First-principles data

formula	space group	case	theory	remark	result
EuPtGe	P213	(001) surface, 9.7 Å film	HSE06	-	mean density of states in a window of roughly ±0.2 eV centred on EF 0.339 states/eV per atom; spin polarization ratio near the Fermi energy 15.66 %; max. atomic spin moment ms 6.970 μ_B
LiCu₂Si	Fm3̄m	-	HSE12s	-	mean density of states in a window of roughly ±0.2 eV centred on EF 0.183 states/eV per atom; average electron speed at the Fermi level 12.97 10⁵ m/s
(010)-oriented Ta₂Co₃Cu₃ surface	Cm	film 7.2 angstroms in thickness	LDA	-	mean density of states in a window of roughly ±0.2 eV centred on EF 1.013 states/eV per atom; spin polarization ratio near the Fermi energy -6.34 %; max. atomic spin moment ms 0.758 μ_B
FeCo₄	-	(0001)-cut slab, ~8 Å slab cut parallel to {111} of the cubic parent structure, with Ni occupying the outermost Co sites	LDA (VWN)	-	mean density of states in a window of roughly ±0.2 eV centred on EF 1.252 states/eV per atom; spin polarization ratio near the Fermi energy -55.67 %; max. atomic spin moment ms 2.396 μ_B
Pd₂Ni₆N	-	(111)-cut slab, ~8 Å thick, indexed on the ordered crystal's axes, outermost Ni replaced by V	PBEsol	-	mean density of states in a window of roughly ±0.2 eV centred on EF 1.240 states/eV per atom
V5Sn	Cmmm	-	OFR2	-	mean density of states in a window of roughly ±0.2 eV centred on EF 0.905 states/eV per atom
Ta₂NbAl₂	-	(100)-cut slab, ~14 Å thick, indexed on the ordered crystal's axes, outermost Al replaced by In	HSE06	-	mean density of states in a window of roughly ±0.2 eV centred on EF 0.419 states/eV per atom
Ni₂Sn₃	-	(0001)-cut slab, ca. 11 Å thick, outermost nickel exchanged for gold	HSE12	-	mean density of states in a window of roughly ±0.2 eV centred on EF 0.403 states/eV per atom
Ba2CuZn	P63/mmc	(10-10) surface, 11.5 Å film	HSE06	doubtful	mean density of states in a window of roughly ±0.2 eV centred on EF 0.726 states/eV per atom
(100)-oriented VCoGe surface	Pnma	film 8.9 angstroms in thickness	PBEsol	-	mean density of states in a window of roughly ±0.2 eV centred on EF 0.648 states/eV per atom
NpOSe	P4/nmm	-	SOGGA	doubtful	mean density of states in a window of roughly ±0.2 eV centred on EF 2.030 states/eV per atom; spin polarization ratio near the Fermi energy 99.69 %
ordered Sr₀.₅Ca₂.₅Mg₂	P4/mmm	-	r2SCAN	-	mean density of states in a window of roughly ±0.2 eV centred on EF 0.933 states/eV per atom
MnFe4	R-3m	-	PBEsol	-	mean density of states in a window of roughly ±0.2 eV centred on EF 1.082 states/eV per atom; spin polarization ratio near the Fermi energy 47.85 %; max. atomic spin moment ms 2.059 μ_B
Ge₃Si₂C	P3m1	-	PBEsol	-	mean density of states in a window of roughly ±0.2 eV centred on EF 0.140 states/eV per atom
DyAgPb	P6₃mc	-	HSE12s	-	mean density of states in a window of roughly ±0.2 eV centred on EF 0.132 states/eV per atom; spin polarization ratio near the Fermi energy 34.41 %; max. atomic spin moment ms 5.078 μ_B
(010)-oriented CoAl₂Si₂ surface	C2/m	film 5.5 angstroms in thickness	vdW-DF3-opt1	-	mean density of states in a window of roughly ±0.2 eV centred on EF 0.422 states/eV per atom
Sn₃BiTe₄	R3̄m	-	LDA	-	mean density of states in a window of roughly ±0.2 eV centred on EF 0.558 states/eV per atom
(101)-oriented BaLa₄ surface	I4/mmm	film 3.7 angstroms in thickness	HSE06	-	mean density of states in a window of roughly ±0.2 eV centred on EF 1.341 states/eV per atom
Zr2PtSi2Ge	-	(100) film, about 8 Å thick (on the ordered crystal's own axes)	r2SCAN	-	mean density of states in a window of roughly ±0.2 eV centred on EF 0.507 states/eV per atom
(112̄0)-oriented Co₃Zn surface	P6̄m2	film 5.0 angstroms in thickness	r²SCAN+rVV10	-	mean density of states in a window of roughly ±0.2 eV centred on EF 0.679 states/eV per atom; max. atomic spin moment ms 2.089 μ_B
(110)-oriented VRu₃Si₂ surface	P4/mmm	film 8.2 angstroms in thickness	r2SCAN	-	mean density of states in a window of roughly ±0.2 eV centred on EF 0.432 states/eV per atom; spin polarization ratio near the Fermi energy 29.34 %
Rh3Al	I4/mmm	(100) surface, 7.6 Å film	r2SCAN	-	mean density of states in a window of roughly ±0.2 eV centred on EF 1.039 states/eV per atom
Mg₂YAs₂	-	(112̄0)-cut slab, ~11 Å thick, indexed on the ordered crystal's axes, outermost Mg replaced by Al	BLYP	-	mean density of states in a window of roughly ±0.2 eV centred on EF 0.227 states/eV per atom
(101̄0)-oriented Zr₃Pt₂PdZn₃ surface	P6̄2m	film 12.4 angstroms in thickness	PBEsol	-	mean density of states in a window of roughly ±0.2 eV centred on EF 0.697 states/eV per atom